First-principles data

We ran r2SCAN-D4/SMD//B3LYP-D4 on the aqueous cleavage of the Si-O bond of Si-OH at a corner of the cage Si4O6, whose other corners bear H (a cluster model of SiO2) by HF2⁻ (3 further explicit waters, etchant at 1 mol/L, associative path) (remark: this method missed its lab check) and found that its Gibbs energy of the product complex relative to the separated reactants (25 °C) is -12.9 kJ/mol. We ran PBE0-D3(BJ)/SMD//B3LYP-D4 on aqueous-phase scission of the indium–nitrogen bond in InCl2(H2O)-NHIn(OH)2(H2O) (a molecular model for InN) by H3PO4 (3 further explicit waters, etchant at 1 mol/L, a path on which the metal first binds the new group) (remark: this method missed its lab check; includes the metal's uptake of water; the metal may hold too few waters; forms with a further bridge, which can be much lower, were left out) and found that its Gibbs energy of the product complex relative to the separated reactants (25 °C) is -80.4 kJ/mol. When the breaking of the Sc-N bond in a cluster model of ScN, ScF2(H2O)-NHSc(OH)2(H2O), on reaction with HF2⁻ in the aqueous phase (3 further explicit waters, etchant at 1 mol/L, a path on which the metal first binds the new group) is calculated with LC-ωPBE-D3(BJ)/SMD//B3LYP-D4 (remark: this method missed its lab check; includes the metal's uptake of water; the metal may hold too few waters; forms with a further bridge, which can be much lower, were left out), the Gibbs energy of the product complex relative to the separated reactants (25 °C) is -194.9 kJ/mol. We ran LC-ωPBE-D3(BJ)/SMD//B3LYP-D4 on Si–Si bond cleavage by water in the Si cluster model SiF3-SiH2OH in the aqueous phase (3 further explicit waters, in pure water, associative path) (remark: this method missed its lab check) and found that its Gibbs energy of the product complex relative to the separated reactants (25 °C) is -105.7 kJ/mol.